First-principles data

gaseous GeO, name: germanium monoxide; ωB97M-V//ωB97X-D3(BJ) (remark: not checked against measurements); vertical electron affinity 0.13 eV; adiabatic electron affinity 0.21 eV; anion vertical detachment energy 0.28 eV
gaseous ZrCl2I, name: dichloroiodozirconium; PBE0-D3(BJ)//ωB97X-D3(BJ) (remark: not checked against measurements; probably a little low, as the bonds to iodine come out too short); vertical electron affinity 1.27 eV
gaseous TaI2, name: tantalum diiodide; B2GP-PLYP-D3(BJ)//ωB97X-D3(BJ) (remark: not checked against measurements; a ground state's spin is unsure; probably a little low, as the bonds to iodine come out too short); vertical electron affinity 1.76 eV; anion vertical detachment energy 1.85 eV
gaseous CrI3, name: chromium triiodide; B2GP-PLYP-D3(BJ)//ωB97X-D3(BJ) (remark: not checked against measurements; spin-contaminated; probably a little low, as the bonds to iodine come out too short); vertical electron affinity 3.30 eV
gaseous FeBr2(CO), name: dibromo(carbonyl)iron; CCSD(T)//ωB97X-D3(BJ) (remark: not checked against measurements; spin-contaminated); vertical electron affinity 1.58 eV; adiabatic electron affinity 2.59 eV; anion vertical detachment energy 3.17 eV
gaseous WS, name: tungsten monosulfide; ωB97M-V//ωB97X-D3(BJ) (remark: not checked against measurements; a ground state's spin is unsure); vertical electron affinity 1.47 eV; adiabatic electron affinity 1.60 eV
gaseous V(SH), name: (sulfanyl)vanadium; CCSD(T)//ωB97X-D3(BJ) (remark: not checked against measurements; not a one-electron transition, so may not be a spectrum's first strong band); vertical electron affinity 1.05 eV; anion vertical detachment energy 1.21 eV
gaseous HfS, name: hafnium monosulfide; r2SCAN-D4//ωB97X-D3(BJ) (remark: not checked against measurements; includes a large, rough spin-orbit shift); vertical electron affinity 1.47 eV; adiabatic electron affinity 1.54 eV; anion vertical detachment energy 1.68 eV
gaseous GaMeI, name: iodo(methyl)gallium; CCSD(T)//ωB97X-D3(BJ) (remark: not checked against measurements; probably a little low, as the bonds to iodine come out too short); vertical electron affinity 1.54 eV; anion vertical detachment energy 2.52 eV
gaseous CaI2, name: calcium diiodide; CCSD(T)//ωB97X-D3(BJ) (remark: not checked against measurements; probably a little low, as the bonds to iodine come out too short); vertical electron affinity 1.01 eV; anion vertical detachment energy 1.48 eV
gaseous Co(allyl)(CO)2, name: (allyl)dicarbonylcobalt; r2SCAN-D4//ωB97X-D3(BJ) (remark: not checked against measurements); vertical electron affinity 0.29 eV; anion vertical detachment energy 2.18 eV
gaseous AlI, name: aluminium monoiodide; CCSD(T)//ωB97X-D3(BJ) (remark: not checked against measurements); vertical electron affinity 0.32 eV; adiabatic electron affinity 0.49 eV; anion vertical detachment energy 0.53 eV
gaseous Fe(CO)3(N2), name: tricarbonyl(dinitrogen)iron; ωB97M-V//ωB97X-D3(BJ) (remark: not checked against measurements; spin-contaminated); vertical electron affinity 1.06 eV
gaseous [GaI3]2, name: gallium triiodide dimer; r2SCAN-D4//ωB97X-D3(BJ) (remark: not checked against measurements; probably a little low, as the bonds to iodine come out too short); vertical electron affinity 1.87 eV; anion vertical detachment energy (the anion is rearranged) 4.16 eV
gaseous CHCl2I, name: dichloroiodomethane; PBE0-D3(BJ)//ωB97X-D3(BJ) (remark: not checked against measurements); vertical electron affinity 0.27 eV; adiabatic electron affinity (the anion is in loosely held pieces) 1.62 eV
gaseous PtI3, name: platinum triiodide; r2SCAN-D4//ωB97X-D3(BJ) (remark: not checked against measurements; probably a little low, as the bonds to iodine come out too short); vertical electron affinity 3.32 eV
gaseous AuCl, name: gold monochloride; CCSD(T)//ωB97X-D3(BJ) (remark: not checked against measurements); vertical electron affinity 2.05 eV; adiabatic electron affinity 2.15 eV; anion vertical detachment energy 2.39 eV
gaseous COI2, name: diiodooxocarbon; B2GP-PLYP-D3(BJ)//ωB97X-D3(BJ) (remark: not checked against measurements); vertical electron affinity 0.92 eV; adiabatic electron affinity 2.39 eV; anion vertical detachment energy 3.54 eV
gaseous PtI4, name: platinum tetraiodide; PBE0-D3(BJ)//ωB97X-D3(BJ) (remark: not checked against measurements; probably a little low, as the bonds to iodine come out too short); vertical electron affinity 3.94 eV; anion vertical detachment energy 4.10 eV
gaseous NiCpH, name: (cyclopentadienyl)hydridonickel; B2GP-PLYP-D3(BJ)//ωB97X-D3(BJ) (remark: not checked against measurements; the double hybrid and the other functionals disagree); vertical electron affinity 1.68 eV; adiabatic electron affinity 1.90 eV
gaseous Mo(CO)2(CNMe), name: dicarbonyl(methyl isocyanide)molybdenum; r2SCAN-D4//ωB97X-D3(BJ) (remark: not checked against measurements); vertical electron affinity 0.83 eV; adiabatic electron affinity 1.09 eV; anion vertical detachment energy 1.17 eV
gaseous WCl5(PMe3), name: pentachloro(trimethylphosphine)tungsten; ωB97M-V//ωB97X-D3(BJ) (remark: not checked against measurements); vertical electron affinity 3.00 eV; adiabatic electron affinity 3.32 eV
gaseous Mo(CO), name: carbonylmolybdenum; B2GP-PLYP-D3(BJ)//ωB97X-D3(BJ) (remark: not checked against measurements; not a one-electron transition, so may not be a spectrum's first strong band); vertical electron affinity 0.76 eV
gaseous MoCp2Cl, name: chlorobis(cyclopentadienyl)molybdenum; ωB97M-V//ωB97X-D3(BJ) (remark: not checked against measurements); vertical electron affinity 0.65 eV; adiabatic electron affinity 1.04 eV; anion vertical detachment energy 1.35 eV
gaseous BClBr2, name: dibromochloroborane; B2GP-PLYP-D3(BJ)//ωB97X-D3(BJ) (remark: not checked against measurements); vertical electron affinity 0.08 eV; adiabatic electron affinity 0.73 eV; anion vertical detachment energy 1.84 eV
gaseous AuI2, name: gold diiodide; B2GP-PLYP-D3(BJ)//ωB97X-D3(BJ) (remark: not checked against measurements; includes a large, rough spin-orbit shift; probably a little low, as the bonds to iodine come out too short); vertical electron affinity 3.90 eV; anion vertical detachment energy 4.04 eV
gaseous VO(NH2)3, name: triamidooxovanadium; CCSD(T)//ωB97X-D3(BJ) (remark: not checked against measurements; a large triples correction); vertical electron affinity -0.24 eV; adiabatic electron affinity 0.88 eV; anion vertical detachment energy 1.61 eV
gaseous GeMeI, name: iodo(methyl)germanium; PBE0-D3(BJ)//ωB97X-D3(BJ) (remark: not checked against measurements; probably a little low, as the bonds to iodine come out too short); vertical electron affinity 1.11 eV; anion vertical detachment energy 1.39 eV
gaseous TaBr, name: tantalum monobromide; PBE0-D3(BJ)//ωB97X-D3(BJ) (remark: not checked against measurements; a ground state's spin is unsure; not a one-electron transition, so may not be a spectrum's first strong band); vertical electron affinity 1.25 eV
gaseous CClBr2I, name: dibromochloroiodomethane; ωB97M-V//ωB97X-D3(BJ) (remark: not checked against measurements); vertical electron affinity 0.79 eV; adiabatic electron affinity 1.78 eV; anion vertical detachment energy 2.84 eV
gaseous CoI, name: cobalt monoiodide; PBE0-D3(BJ)//ωB97X-D3(BJ) (remark: not checked against measurements; probably a little low, as the bonds to iodine come out too short); vertical electron affinity 1.45 eV
gaseous ZnClI, name: chloroiodozinc; ωB97M-V//ωB97X-D3(BJ) (remark: not checked against measurements; probably a little low, as the bonds to iodine come out too short); vertical electron affinity 0.26 eV; anion vertical detachment energy 2.34 eV